GW (G0W0 from HSE06) gives Zn2GeO4 in I-42m a theoretical bandgap energy of 5.02 eV. As measured, Zn2GeO4 (R-3) has a band gap of 4.68 eV. rMS-RPBEl predicts that Ta3W in P2/m has a theoretical bandgap energy of 0.00 eV. evGW@r²SCAN predicts that cubic indium cadmium fluoride (InCdF3) in Pm-3m (lattice parameters set to InZnF3 values) has a theoretical bandgap energy of 5.42 eV. HSE12s predicts that Ti4Cr in I4/m has a theoretical bandgap energy of 0.00 eV. HSE06 hybrid DFT predicts that orthorhombic strontium indium oxide (SrIn2O4) in Pnma (ε_biax = +0.8% in the (001) plane) has a theoretical bandgap energy of 3.39 eV. Experiment gives unstrained SrIn2O4 (tunnel structure, Pnma) a band gap of 3.6 eV. DFT (PBEsol) gives MgSc2Cu in P4/mmm a theoretical bandgap energy of 0.00 eV. M08-SO predicts that monoclinic As4Se3Te3 in Cm (ε_biax = -2% in the (100) plane) has a theoretical bandgap energy of 2.49 eV. When unstrained As2Se1.5Te1.5 (alloy, amorphous) is measured, the optical gap is 0.94 eV (optical absorption edge). HSE06 hybrid DFT gives tetragonal gold bismuth oxide (AuBiO4) in I-4 a theoretical bandgap energy of 1.84 eV.